DFT results

saddle point for the gas-phase WO(OH)2Cl2 + H2O → WO(OH)3Cl + HCl protonolysis reaction, S = 0 pathway
functional: ωB97X-D3(BJ)
r_H–Cl (forming bond): 1.43 Å
forming-bond H-Cl Mayer BO: 0.67

the transition state of the gas-phase protolysis Mo(OH)3Cl2 + H2O → Mo(OH)4Cl + HCl, doublet path
functional: ωB97X-D3(BJ)
r_H–Cl (forming bond): 1.42 Å
forming-bond H-Cl Mayer BO: 0.68

reactant-side complex in the gas-phase protolytic ligand exchange IrCl(CO)3 + (CH3)3CNH2 → Ir((CH3)3CNH)(CO)3 + HCl, spin singlet
functional: ωB97X-D3(BJ)
distance between the H and Cl atoms that become bonded in the reaction: 2.82 Å
H-Cl Mayer bond order (bond formed by the reaction): 0.00

proton-transfer transition state of the gas-phase ligand exchange HfCl4 + (CH3)3CNH2 → Hf((CH3)3CNH)Cl3 + HCl, S = 0 pathway
functional: ωB97X-D3(BJ)
r_H–Cl (forming bond): 1.31 Å
forming-bond H-Cl Mayer BO: 0.88